DFT results

Within GGA-PBEsol, O migration by the interstitial mechanism in zinc-blende AlAs [F-43m] (path: the lowest for long-range travel, charge 0) (remark: not checked against measurements) is found to have a migration barrier of 1.02 eV.
O-deficient Sc-doped monoclinic ZrO2 (P21/c), 6.25% of cations replaced by Sc, 1.56% of O sites vacant to balance the dopant and 1.56% more vacant and uncompensated (fully relaxed, single Zr30Sc2O62 SQS) was studied in GGA-PBEsol (remark: not checked against measurements), where its energy relative to the polar Pca21 phase equals -45.3 meV per formula unit.
Within r²SCAN, L12 PdCu3 [Pm-3m] is found to have a lattice constant a of 3.672 Å. Measurements on it find a = 3.7 Å (L1_2 (AuCu3 type), composition approximate).
the step SiH4* + F* → SiH3* + HF* on Mo(110) with a preadsorbed F coverage of 10.7 nm⁻² (lateral cell area: 1.12 nm²) was studied in harmonic transition-state theory on optB88-vdW//rev-vdW-DF2 (remark: the same calculation in rev-vdW-DF2 missed its lab check on clean surfaces' barriers; the layer rearranges into a higher form than its reference, and a lower one may exist; an adsorbed state may be short-lived; it may split as it lands; the layer has a lower arrangement that the search missed; the barrier may be too high, as the path starts above the reactants' lowest state; only an estimate, as no saddle converged), where its log10 of the forward rate constant in s⁻¹ (200 °C, per site at unit coverages) equals -4.9, its log10 of the forward rate constant in s⁻¹ (300 °C, per site at unit coverages) equals -1.7 and its log10 of the forward rate constant in s⁻¹ (400 °C, per site at unit coverages) equals 0.4.
Within CCSD(T)//ωB97X-D3(BJ), the dissociation of Nb(O)H2 into NbH2 and O in the gas phase (remark: not checked against measurements; some of this molecule's thresholds have a large triples correction) is found to have a bond dissociation energy at 0 K of 7.95 eV.
Within ωB97M-V/C-PCM//B3LYP-D4 with no outer waters, [Zr(OH)4(H2O)2](aq) + C4H6O6 ⇌ [Zr(C4H3O6)(OH)(H2O)3](aq) + 2 H2O (ligand, in any protonation state: L-tartrate) (remark: not checked against measurements, and ωB97M-V/SMD's mean absolute error on binding constants is 8.1 log units) is found to have a log10 of the equilibrium constant at 25 °C of 10.5.
Within LAK on r²SCAN geometries, an O atom (neighbours Ga at 1.85 Å (which has 3 O), Ga at 1.87 Å (4 O), Ga at 1.99 Å (5 O); 3.48 Å from the defect) at an O vacancy (charge +1; the missing O was bonded to 2 Ga and 1 Zn; nearest metals Ga at 1.8 Å, Zn at 2.4 Å, Ga at 3.0 Å, Ga at 3.1 Å and Ga at 3.2 Å) in a-GaZnO (Ga:Zn = 2:1) (remark: not checked against measurements; a learned potential made the glass; this form is never the stable one in HSE06) is found to have an isotropic ¹⁷O hyperfine coupling of -59.0 MHz, a principal ¹⁷O hyperfine value (smallest in size) of -48.4 MHz, a principal ¹⁷O hyperfine value (middle in size) of -49.0 MHz and a principal ¹⁷O hyperfine value (largest in size) of -79.5 MHz.
Within r²SCAN, the bcc-W(110)/4-monolayer bcc-Ta(110)/bcc-W(110) stack (stack given from the bottom up, maximum strain 2.7%, parallel close-packed rows) (remark: this method missed its lab check; an idealized interface) is found to have a work of adhesion (between the Ta and the upper W) of 6.47 J/m².
a single gas-phase pair of neutral Ti and Xe atoms (lowest-energy state found, with respect to the isolated atoms) was studied in scalar-relativistic CCSD(T) (remark: not checked against measurements), where its interaction energy (0.4 Å apart) equals 3650.0 eV, its interaction energy (0.45 Å apart) equals 2663.0 eV, its interaction energy (0.5 Å apart) equals 1969.2 eV, its interaction energy (0.6 Å apart) equals 1091.9 eV, its interaction energy (0.7 Å apart) equals 649.6 eV and its interaction energy (0.8 Å apart) equals 415.7 eV.
polar orthorhombic HfO2 (space group 29) with a cation-site Ce fraction of 6.25% (ε = -3% (biaxial), (111) film, Hf30Ce2O64 SQS supercell, uniform P reversal, spacer and polar layers trading places) was studied in r²SCAN (remark: not checked against measurements), where its switching barrier equals 24.8 meV per formula unit, its energy of the reversed state relative to the start, with the dopants left in place equals 0.0 meV per formula unit and its spontaneous polarization (half the charge switched along c) equals 53.5 μC/cm².
Within LC-ωPBE-D3(BJ)/SMD//B3LYP-D4 with no outer waters, complex formation in aqueous solution according to [Ag(H2O)5]⁺ + C2H3N3 ⇄ [Ag(C2H3N3)(H2O)2]⁺ + 3 H2O (ligand, in any protonation state: 1,2,4-triazole) (remark: the same calculation in ωB97M-V/SMD missed its lab check; the method's mean absolute error on like measurements is 8.8 log units; a structure keeps a stray imaginary mode) is found to have a log10 of the binding constant at 25 °C of 6.5.
Pt-site Fe at the (111) ISF in platinum [Fm-3m, #225] was studied in r²SCAN (remark: this method missed its lab check; this method probably overstates the magnetism), where its change in the fault energy per 1% of sites (estimated for a dilute random solution) equals -3.5 mJ/m².
Within r²SCAN, N on O's site next to a vacancy of O in wurtzite ZnO [P63mc] (charge -1, Cs symmetry, local vibrational mode: the 2nd highest of 3, mainly a stretch of Zn-N) (remark: its lab check passed, but had no case like this) is found to have a harmonic wavenumber of 636 cm-1 and a harmonic wavenumber (¹⁵N in place of ¹⁴N at the defect's N) of 618 cm-1.
The reaction O-H* + MoO2Cl2 → O-MoO2Cl* + HCl at a full inhibitor layer of (dimethylamino)trimethylsilane (bound by SiMe3(NMe2) + H* → SiC3H9* + C2H7N; 2.7 per nm²) on amorphous MoO3 with 4.1 OH per nm² (a model of molybdenum's native oxide) (1.46 nm² cell) was studied in HSE06-D3(BJ)//r²SCAN+rVV10 (remark: not checked against measurements; a surface atom is drawn up, over an unknown barrier; from a constrained structure, not a true saddle; one patch of a glass that a learned potential made; the products lie above the transition state), where its transition-state energy (relative to the separated reactants) equals -0.14 eV and its shift of the transition-state energy by the inhibitor (inhibited less uninhibited surface, each at its best site) equals -0.40 eV.
Within rev-vdW-DF2, solid Ga(C3H9OP)Cl3 (C3H9OP has SMILES CP(C)(C)=O) (molecular crystal, space group Cc, 2 formula units per primitive cell) is found to have a density of 1.807 g/cm³, a lattice constant along the unique axis of 10.175 Å and a lowest optical phonon wavenumber at Γ of 23 cm-1.
the dissociation of SiH2 into SiH and H in the gas phase was studied in PBE0-D3(BJ)//ωB97X-D3(BJ) (remark: not checked against measurements), where its bond dissociation energy at 0 K equals 3.08 eV.
An unsupported (110) film with a thickness of 0.68 nm, made of iridium [Fm-3m, #225] (slab of 5 atomic layers, ordered F adlayer (9.5 atoms/nm²) on the top surface, 300 K, transport along [001]) was studied in PBEsol + non-self-consistent spin-orbit coupling on rescaled r²SCAN geometries (remark: not checked against measurements; functionals differ widely on its moments), where its ballistic conductance per width (Fermi level shifted by -0.2 eV) equals 8.13 G₀/nm, its ballistic conductance per width (Fermi level shifted by -0.1 eV) equals 8.49 G₀/nm, its ballistic conductance per width (Fermi level shifted by +0.1 eV) equals 7.53 G₀/nm and its ballistic conductance per width (Fermi level shifted by +0.2 eV) equals 7.44 G₀/nm.
An aluminum-for-zirconium substitution adjacent to an oxygen vacancy (Al_Zr–V_O) in hafnium zirconate [Pc, #7] (ordered alloy, lowest-energy configuration for each charge state) was studied in r²SCAN (remark: the supercell may bias an open shell's anisotropy; not checked against measurements), where its lowest principal value of the elastic dipole (positive if it expands the crystal) (charge 0) equals -17.8 eV, its middle principal value of the elastic dipole (positive if it expands the crystal) (charge 0) equals -11.2 eV and its highest principal value of the elastic dipole (positive if it expands the crystal) (charge 0) equals -1.8 eV.
The reaction SnH2* → Sn* + H2(g) (elimination from an adsorbed fragment; the group's H leaves with one of its own H atoms) bridging neighbouring atoms of two dimers in one row (Si and Si) on otherwise hydrogen-terminated Si(001)-2×1 surface (lateral cell size 2.36 nm²) was studied in HSE06-D3(BJ)//r²SCAN+rVV10 with a ωB97M-V cluster correction (remark: not checked against measurements; includes a rearrangement after desorption), where its desorption energy of the gaseous product equals -0.23 eV.
A surface Si atom (bonded to 2 Si and 4 Ti, and to Si of the adsorbate; 0.1 Å above the adsorbate-free surface's top heavy atom) beside intact adsorbed Si2Cl6 on bare (001) surface of C54-TiSi2 (coverage = 0.64/nm2) was studied in r²SCAN on r²SCAN+rVV10 geometries (remark: the thin slab distorts; the surface is metastable, as it has a lower form; partly dissociated, with a bond stretched by over 18%; at best metastable, as a reacted form is lower; a bond of the surface opens), where its Bader charge of Si (ground state) equals -0.28 e and its Bader charge of Si (with the core hole, counting its charge) equals -1.04 e.
An In atom (bonded to 5 O; 3.97 Å from the defect) at an O vacancy (charge +2; the missing O was bonded to 2 In and 2 Zn; nearest metals Zn at 2.2 Å, In at 2.4 Å, In at 2.5 Å, Zn at 2.7 Å and Ga at 3.4 Å) in amorphous In-Ga-Zn oxide (In:Ga:Zn = 3:1:1) was studied in HSE06 on r²SCAN geometries (remark: such values missed their lab check, which had only other elements; a learned potential made the glass; the sign means little, as η is near 1), where its quadrupole coupling C_Q of ¹¹⁵In equals -156 MHz.
the gas-phase dissociation GaCl2(NHtBu) → GaCl(NHtBu) + Cl was studied in PBE0-D3(BJ)//ωB97X-D3(BJ) (remark: not checked against measurements), where its bond dissociation energy at 0 K equals 4.27 eV.
An O atom (of a hydroxyl; neighbours Ga at 1.90 Å (which has 4 O), Ga at 1.97 Å (6 O); H at 1.021 Å; 1.02 Å from the defect) at interstitial H (charge -1; as a hydroxyl; nearest metals Ga at 2.4 Å, Ga at 2.5 Å, Zn at 2.5 Å, Zn at 2.7 Å and In at 2.9 Å) in amorphous InGaZnO4 of low density (5.53 g/cm³) was studied in r²SCAN ΔSCF (remark: a learned potential made the glass; metals trap two of the electrons, and in HSE06 such forms are almost never as stable as charge +1; includes a lasting rearrangement of the glass; without the cell's charged background, about 0.2 eV higher per unit of positive charge), where its core-level O 1s binding-energy shift (relative to its element's mean in the defect-free film) equals 0.95 eV.
CF3CHCHC(CF3)O* on Al-terminated θ-CuAl2(001) was studied in detailed balance with unit sticking on RPBE//rev-vdW-DF2 (remark: the same calculation in rev-vdW-DF2 missed its lab check on binding energies), where its log10 of the desorption rate constant in s⁻¹ (200 °C) equals 0.8, its log10 of the desorption rate constant in s⁻¹ (300 °C) equals 4.1 and its log10 of the desorption rate constant in s⁻¹ (400 °C) equals 6.4.
The initial uptake of tetrakis(dimethylamido)hafnium after the inhibitor iodoethane (100 Pa; a layer with a one-molecule gap in each cell wherever it stays) on bare ruthenium(0001) versus amorphous HfO2, OH coverage 6.7 nm⁻² (10 Pa precursor partial pressure) was studied in transition-state theory on optB88-vdW//r²SCAN+rVV10 (no better than guessing on published processes) (remark: r2SCAN+rVV10 missed its lab check on sticking probabilities; first steps on ideal surfaces, not a film's selectivity; one patch of a glass that a learned potential made; this approach missed its lab check on selectivity; uptake on HfO2 may be too low; uptake on Ru(0001) may be too high), where its log10 of the uptake rate on Ru(0001) over that on HfO2 (150 °C) equals -2.5 and its log10 of the uptake rate on Ru(0001) over that on HfO2 (250 °C) equals -4.1.
A P atom (bonded to 3 H, and to Al of the surface) of intact adsorbed PH3 on bare α-Al2O3(0001) (coverage 0.73 per nm²) was studied in r²SCAN on r²SCAN+rVV10 geometries, where its Bader charge of P (ground state) equals 1.41 e, its Bader charge of P (with the core hole, counting its charge) equals 0.24 e and its adsorbate's gain of Bader electrons with the core hole (which overstates the charge transfer) equals 0.19.
an intermediate in the gas-phase ligand metathesis HfCl4 + AlH3 → HfHCl3 + AlH2Cl (in the singlet state, with the new bonds and those yet to be cleaved) was studied in ωB97X-D3(BJ), where its Al-Cl distance (bond that the reaction forms) equals 2.20 Å and its Al-Cl Mayer bond order (bond that the reaction forms) equals 0.84.
An O atom (bonded to 2 In, 1 Ga and 1 Zn at 1.88 to 2.36 Å) in a-InGaZnO (In:Ga:Zn = 2:2:1) (defect-free, melt-quenched sample 2) was studied in r²SCAN with semicore states (remark: such values missed their lab check; a learned potential made the glass), where its quadrupole coupling C_Q of ¹⁷O equals -2.53 MHz.
SrTiO3 perovskite (C2/c phase, (111) film, biaxial strain of -1%) was studied in r²SCAN+rVV10 (remark: not checked against measurements; its symmetry isn't settled), where its strain energy relative to the stress-free cell equals 12.6 meV per formula unit and its mean in-plane stress (positive if tensile) equals -3.7 GPa.
an isolated pair of neutral C and Co atoms (lowest electronic state found, relative to the separate atoms) was studied in scalar-relativistic MP2 (remark: not checked against measurements), where its interaction energy (0.1 Å apart) equals 11470.1 eV, its interaction energy (0.125 Å apart) equals 7985.7 eV, its interaction energy (0.15 Å apart) equals 5808.0 eV, its interaction energy (0.2 Å apart) equals 3312.5 eV, its interaction energy (0.25 Å apart) equals 2033.6 eV and its interaction energy (0.3 Å apart) equals 1330.5 eV.
Within PBEsol on r²SCAN geometries, an added Ga atom in a-Al2O3 (in the 0 charge state, mean over the most stable site of each cell) (remark: not checked against measurements; a learned potential made the glass; charge or spin leaves the guest in some cells) is found to have a solution energy (against bulk Ga) of 2.29 eV and a solution energy (against a free Ga atom) of -0.78 eV.
Within rev-vdW-DF2, H2* → 2 H* on acac-precovered Rh(111) (2.5 acac/nm²) (1.57 nm² cell, acac: acetylacetonate) is found to have a H-H distance in the transition state (breaking bond) of 1.17 Å, a magnitude of the transition state's imaginary frequency (rigid slab) of 748 cm-1, a net Bader charge on the adsorbate in the transition state of 0.01 e and a zero-point correction to the forward barrier of -0.07 eV.